Calculated properties

amorphous SiO₂ film surface with an areal OH density of 4.1/nm², MoO2Cl2 adsorbed on a full inhibitor layer of bis(dimethylamino)dimethylsilane (bound by SiMe2(NMe2)2 + H* → SiC4H12N* + C2H7N; 2.1 per nm²), 1.45 nm² cell, gas at 10 Pa / transition-state theory on optB88-vdW//r2SCAN+rVV10 (remark: not checked against measurements; one patch of a glass that a learned potential made; the slab has a lower form; with estimated vibrations) / log10 of the equilibrium fractional coverage by the intact molecule at 400 °C, ignoring reactions -7.2